Simulation summary

PBEsol predicts that boron on the carbon site in lithium-intercalated graphite (LiC6) (with 2.78% boron) has a DOS within ~0.4 eV of EF of 0.158 states/eV per atom.
PBE gives C substituting for N (site 3 of 3) in Hf3Ti2N5 [Immm] (10% C) a DOS within ~0.4 eV of EF of 0.359 states/eV per atom.
LDA gives silver aluminum ditelluride [R-3m] (remark: doubtful) a DOS within ~0.4 eV of EF of 0.353 states/eV per atom.
PBE gives a substitutional zinc dopant in titanium [Fm-3m] (1 in every 27 substituted) a DOS within ~0.4 eV of EF of 1.608 states/eV per atom.